Computed values

r2SCAN shifted to the HSE06 gap + SOC gives Br8Cs3PbTl3 in #166 an ordinary index no at 589 nm (E ⊥ c) of 1.97 and a nc(589 nm) of 1.94.

r2SCAN meta-GGA predicts that AlVW2 in #40 has a stiffness matrix element C44 of 165 GPa, a stiffness matrix element C55 of 102 GPa and a stiffness matrix element C66 of 106 GPa.

r2SCAN meta-GGA gives Cd2H2O6S in #14 a S-site Vzz of -0.63 ×10²¹ V/m², an EFG asymmetry (S) of 0.57, a magnitude of CQ(S) of 1.06 MHz and a frequency of the uppermost S NQR line of 0.556 MHz.

r2SCAN+U+rVV10 gives F2TeV in #13 a V-site Vzz of 2.22 ×10²¹ V/m², an EFG asymmetry (V) of 0.02, a magnitude of CQ(V) of 2.79 MHz, a frequency of the uppermost V NQR line of 0.597 MHz, a Te-site Vzz of -60.6 ×10²¹ V/m² and an EFG asymmetry (Te) of 0.12.

r2SCAN+rVV10 shifted to the HSE06 gap predicts that BrCl2Ir in #8 has a direct absorption edge (α = 1 μm⁻¹) of 3.25 eV, a computed onset energy in excess of the band gap Eg of 0.19 eV, a direct absorption edge (α = 10 μm⁻¹) of 3.44 eV, an α_direct at λ = 589 nm of 0.00 per μm and a η_max of an ideal 0.5 μm thick solar cell (direct transitions only) of 2.4 %.

r2SCAN+rVV10 gives β-INZr a mean Zr Bader volume of 11.9 Å3, a mean N Bader volume of 14.1 Å3 and a mean I Bader volume of 37.2 Å3.

r2SCAN+rVV10 gives ClCs6Ho21S34 in #12 a ΔHf of -2.37 eV per atom.

HSE06 hybrid DFT gives Cs4NaMn3Br12 in Im-3m a largest magnitude of the magnetisation integrated over one Mn-centred atomic sphere of 4.39 μ_B.

HSE06 hybrid DFT predicts that GdNaP2S6 in #2 has a computed minimum direct energy gap of 3.51 eV.

r2SCAN meta-GGA predicts that InNSc2 in #166 has a per-atom electron population of the occupied N(2p) states of 4.2 and a N 2p-band center vs. EF (occupied states) of -4.15 eV.

r2SCAN meta-GGA gives Al3Ca3Pt in #12 a reflectance (λ = 450 nm) of 56 %, a reflectance (λ = 550 nm) of 61 %, a reflectance (λ = 633 nm) of 63 % and a reflectance (λ = 650 nm) of 65 %.

r2SCAN shifted to the HSE06 gap predicts that F6Fr2Tc in #225 has a direct absorption edge (α = 10 μm⁻¹) of 7.51 eV, an α_direct at λ = 589 nm of 0.00 per μm and a η_max of an ideal 0.5 μm thick solar cell (direct transitions only) of 0.0 %.

r2SCAN+U+rVV10 gives BiCl6KV in #163 an absolute value of the spin moment μS at the V site (SOC included) of 2.50 μ_B and a total spin moment (SOC included) of 2.99 μB per formula unit.

r2SCAN meta-GGA gives MgAl4S7 in Pmn21 a minimum Al–S interatomic distance of 2.23 Å and a minimum Mg–S interatomic distance of 2.43 Å.

HSE06 hybrid DFT gives Na2PmDyTe4 in P2/m (remark: 4f levels left out) a computed minimum direct energy gap of 1.72 eV, a computed SOC-corrected band gap of 1.42 eV and a computed lowest direct energy gap with spin–orbit effects of 1.42 eV.

r2SCAN meta-GGA predicts that Au3Ca2Ga in #25 has a stiffness matrix element C44 of 14.1 GPa, a stiffness matrix element C55 of 22.5 GPa and a stiffness matrix element C66 of 23.7 GPa.